| Crystal | Symmetry | Case | Theory | Remark | Result |
|---|---|---|---|---|---|
| a-InGaO (In:Ga = 1:1) | - | O atom (bonded to 2 In and 1 Ga; 3.18 Å from the defect) at an O vacancy (charge 0; the missing O was bonded to 2 In and 2 Ga; nearest metals In at 2.0 Å, Ga at 2.0 Å, Ga at 2.4 Å, In at 2.9 Å and In at 3.4 Å) | LAK on r²SCAN geometries | such values missed their lab check; a learned potential made the glass | C_Q(¹⁷O) 5.07 MHz |
| unsupported 6-cation-layer HfO2 (-111) slab cleaved from the monoclinic P21/c phase | - | adsorbate-free, 2 La substituted for Hf and 1 O removed per 44 Å² cell, La one cation layer below the outermost | r²SCAN+rVV10 | not checked against measurements; includes a move of the O vacancy to the surface; the k-mesh can miss a band edge | ionisation energy at the face closer to the dopants 6.85 eV; electron affinity χ on the far side of the film 2.58 eV; computed band gap (counting any surface states) 4.25 eV |
| monoclinic ZrO2 | P21/c | C on O's site next to Hf on Zr's site, charge -1, spin 1/2, on the O site with 4 Zr at a mean 2.21 Å, about C1 symmetry, nucleus: Hf with 6 O at 2.08 to 2.25 Å and 1 C at 2.23 Å, part of the defect, 2.23 Å from the atom with the most spin | DD-PBE0 on HSE06 geometries | this charge is never the stable one; the isotropic part lacks core polarization | isotropic hyperfine coupling constant of ¹⁷⁷Hf -18.6 MHz; dipolar ¹⁷⁷Hf hyperfine coupling constant T (A∥ = a_iso + 2T) -0.61 MHz |
| amorphous In-Ga oxide (In:Ga = 1:5) | - | O atom (bonded to 1 In and 2 Ga; 3.37 Å from the defect) at an O vacancy (charge +2; the missing O was bonded to 1 In and 2 Ga; nearest metals Ga at 2.5 Å, In at 2.7 Å, In at 3.4 Å, Ga at 3.6 Å and Ga at 3.7 Å) | HSE06 on r²SCAN geometries | such values missed their lab check; a learned potential made the glass; includes a lasting rearrangement of the glass | C_Q(¹⁷O) 5.55 MHz |
| the gas-phase abstraction IrCl(CO)3 + SiCl3 → Ir(CO)3 + SiCl4 | - | - | ωB97X-D3(BJ) | - | entropy change from separated reactants to the transition state on the doublet potential energy surface at 298 K and 1 bar -190.8 J/(mol K); ΔZPVE from the separated reactants to the doublet TS 1.0 kJ/mol |
| anatase TiO2 with 4 P for Ti and 1 Ti vacancy in 16 formula units | - | lowest arrangement found, stress-free | HSE06 on r²SCAN+rVV10 geometries | the same calculation in r2SCAN+rVV10 missed its lab check; the rutile cell can't hold a distortion that may lower it; these methods wrongly put other TiO2 phases below rutile | total energy referenced to the rutile polymorph -48.0 meV per formula unit |
| pristine Ir(111) | - | ordered monolayer of the carboxylic acid C9H18O2 (R-COOH → RCOO* + ½ H2, R = octyl), coverage 5.24 molecules nm⁻², 1 per surface cell | r²SCAN+rVV10 on rev-vdW-DF2 geometries | this kind of calculation missed its lab check; such changes were mostly too negative | work function shift relative to the uncoated surface -2.27 eV |
| substitutional zinc on an titanium site in a-Ti47N33O20 | - | sample mean, one value per site | PBEsol on r²SCAN geometries | not checked against measurements; a learned potential made the glass; only 1 site gave a value; sites were chosen for an easy hop of the host's atom | dopant–vacancy pair binding energy, adjacent Ti vacancy, positive if attractive -0.14 eV |
| pre-reaction complex of the gas-phase protolysis MoO(OH)2Cl2 + H2O → MoO(OH)3Cl + HCl | - | spin multiplicity 1 | ωB97X-D3(BJ) | - | entropy change from the isolated reactants at 298 K and 1 bar -132.0 J/(mol K); sum of Hirshfeld charges on the atoms of the first reactant -0.13 e |
| amorphous In-Ga oxide (In:Ga = 1:2) | - | O atom (bonded to 1 In and 3 Ga; to 3 Ga without the defect; 2.55 Å from the defect) at an O vacancy (charge 0; the missing O was bonded to 1 In and 2 Ga; nearest metals Ga at 1.6 Å, In at 1.7 Å, Ga at 1.9 Å, Ga at 3.0 Å and Ga at 3.4 Å) | DFT-r2SCAN | such values missed their lab check; a learned potential made the glass | C_Q(¹⁷O) 4.84 MHz; EFG tensor asymmetry 0.19 |
| a-SiO2 (4.1 Si-CH3/nm²) | - | C atom (in a molecule with no bond to the surface; bonded to 3 H and N; one of 6 alike) of intact adsorbed ZrCp(NMe2)3, surface concentration Γ = 0.69 nm⁻² | r²SCAN ΔSCF on r²SCAN+rVV10 geometries | not checked against measurements; one small patch, and a learned potential made the glass | initial-state part of the C 1s shift (relative to C bonded to 3 H and N in gaseous ZrCp(NMe2)3) -0.12 eV |
| surface reaction of Cu(1-dimethylamino-2-propoxide)2*, Cu(dmap)2* → Cu(CH3N(CH3)CH2C(CH3)O)(dmap)* + H*, on Al-terminated θ-CuAl2(001) with 5.5 C2H5 per nm² already adsorbed | - | 1.83 nm² cell, dmap: 1-dimethylamino-2-propoxide | optB88-vdW//rev-vdW-DF2 | the same calculation in rev-vdW-DF2 missed its lab check on clean surfaces' barriers; the surface itself rearranges; the layer rearranges into a higher form than its reference, and a lower one may exist | transition-state level on the energy profile, with the gas-phase reactant as zero 0.93 eV |
| a-InGaZnO4 cooled at a rate of 3 × 10¹² K/s | - | O atom (bonded to 2 In and 2 Zn; to 1 In and 3 Zn without the defect; 2.34 Å from the defect) at an O vacancy (charge +2; the missing O was bonded to 2 In and 2 Zn; nearest metals Zn at 2.1 Å, In at 2.2 Å, In at 2.3 Å, Zn at 2.5 Å and Ga at 2.7 Å) | DFT-r2SCAN | not checked against measurements; a learned potential made the glass; includes a lasting rearrangement of the glass; without the cell's charged background, about 0.2 eV higher per unit of positive charge; with the core hole its sign may differ | O 1s binding energy shift in the initial-state approximation, relative to the O mean in the pristine film 0.08 eV; initial-state contribution to the O 1s binding energy shift, referenced to the same atom with no defect present 0.49 eV |
| zinc-blende GaP | F-43m | Ir on Ga's site | DFT-HSE06 | spin-orbit coupling matters here, and is left out; less sure for a partly filled d or f shell | donor level (+/0) above E_v 0.53 eV; donor level (+/0) below E_c 1.73 eV; acceptor level (0/-) above E_v 1.34 eV; acceptor level (0/-) below E_c 0.92 eV; double acceptor level (-/2-) above E_v 1.77 eV; double acceptor level (-/2-) below E_c 0.49 eV |
| solid Cr(C13H19)2 (C13H19 has SMILES C=C(C)[CH-]C1=CCC2CC1C2(C)C) | - | molecular crystal structure, sp. gr. P212121, primitive cell containing 8 f.u. | r²SCAN-D4//rev-vdW-DF2 | the same calculation in rev-vdW-DF2 missed its lab check on differences between like compounds | sublimation energy excluding zero-point and thermal contributions 114.4 kJ/mol; estimated sublimation enthalpy ΔH_sub at 298 K (static ΔE_sub − 2RT) 109.4 kJ/mol; D4 contribution to ΔE_sub (static) 88.8 kJ/mol |
| (0001) face of wurtzite-structure ZnO after hydroxylation, carrying 5.6 OH bridges per nm² | - | surface Zn atom (bonded to 3 O, and to N of the adsorbate; 1.1 Å below the adsorbate-free surface's top heavy atom; one of 2 alike) beside intact adsorbed Hf(NMe2)4, surface concentration Γ = 0.92 nm⁻² | r²SCAN on r²SCAN+rVV10 geometries | the slab has an unscreened polarization field; a bond of the surface opens | net Bader charge of the zinc atom in the ground state 1.25 e; q_Bader(Zn) with the core hole (hole charge included) 1.81 e; full span of initial-state Zn 2p3/2 XPS shifts within the set of like atoms (highest − lowest) 0.09 eV |
| bare Ni(111) surface | - | reaction SiH4 → SiH3* + H* (dissociative adsorption), 0.83 nm² surface cell | r²SCAN+rVV10 | not checked against measurements | reaction energy with the separated reactants as the zero of energy, to the product -2.45 eV |
| ligand-exchange pathway from YCl3 + SiH2I2 to YCl2I + SiH2ClI in the gas phase | - | - | ωB97X-D3(BJ) | - | activation entropy at 298 K and 1 bar relative to the separated reactants on the singlet surface -170.2 J/(mol K); zero-point energy correction to the activation enthalpy from separated reactants (singlet pathway) 2.9 kJ/mol |
| Cl interstitial in amorphous In-Ga-Zn-O (In:Ga:Zn = 1:1:4) | - | - | HISS | a learned potential made the glass; not checked against measurements; a lower hop is often missed; one hop doesn't show how mobile it is | σ_site of the lowest single-jump barrier for Cl migration, charge -1 0.70 eV |
| amorphous mixed oxide of indium, gallium and zinc in the atomic proportions 1:1:2 | - | In atom (bonded to 6 O; 3.64 Å from the defect) at an O vacancy with one H 4.3 Å away (charge -1; as H on metal; the missing O was bonded to 2 In and 2 Zn; the metals nearest to the vacant site are In at 1.7 Å, Zn at 1.9 Å, Zn at 2.0 Å, Zn at 2.6 Å and Zn at 3.3 Å) | DFT-r2SCAN | not checked against measurements; a learned potential made the glass; it may ionize in a larger cell; metals trap two of the electrons, and in HSE06 such forms are almost never as stable as charge +1; includes a lasting rearrangement of the glass; without the cell's charged background, about 0.2 eV higher per unit of positive charge; with the core hole its sign may differ | In 1s binding energy shift in the initial-state approximation, relative to the In mean in the pristine film -0.07 eV; initial-state contribution to the In 1s binding energy shift, referenced to the same atom with no defect present 0.10 eV |
| perovskite BaTiO3 supercell of 8 formula units with 1 Ti replaced by Mg and another 2 by Nb | - | most stable configuration found, cell and ions fully relaxed, Cm symmetry | r²SCAN+rVV10 | not checked against measurements | effective coordination number (ECN) of magnesium 6; Δr_max(Mg) from the ideal site 0.03 angstrom; average length of the bonds to niobium 1.989 angstrom; shortest Nb–X bond (X = any bonded atom) 1.934 angstrom; effective coordination number (ECN) of niobium 5.8; Δr_max(Nb) from the ideal site 0.09 angstrom |
| single O atom on free-standing monolayer 1H-WSe2 with two Se vacancies, one per face, as close together as possible | - | - | rev-vdW-DF2 on r²SCAN+rVV10 geometries | barely checked against measurements | E_ads at the preferred site (vs. isolated atom, > 0 if bound) 7.25 eV; deepest-site energy with respect to half an O2 molecule -4.19 eV; deepest-site energy referenced to an adatom on the defect-free sheet -4.53 eV |
| quartz-type germanium(IV) oxide | - | hafnium at an interstitial site (Hf(i)), lowest-energy structure on the migration pathway | DFT-r2SCAN | a rival form or path lies close; not checked against measurements | lowest principal value of the force dipole tensor at defect charge q = +4, Fermi level at the top of the valence band (positive when it dilates the crystal) -6.3 eV; elastic dipole tensor, middle principal component, q = +4, E_F at VBM, positive if the defect expands the lattice -1.4 eV; elastic dipole tensor, max. principal value (q = +4, E_F at VBM, > 0 for expansion) 4.4 eV |
| amorphous mixed oxide of indium, gallium and zinc in the atomic proportions 1:2:1 | - | Ga atom (bonded to 4 O; 2.53 Å from the defect) at interstitial H (charge -1; as H on metal; nearest metals In at 1.7 Å, Ga at 2.5 Å, Ga at 3.1 Å, Ga at 3.1 Å and In at 3.2 Å) | DFT-r2SCAN | such values missed their lab check; a learned potential made the glass; usually not the lowest form at this charge | C_Q(⁷¹Ga) -18.7 MHz; EFG tensor asymmetry 0.38 |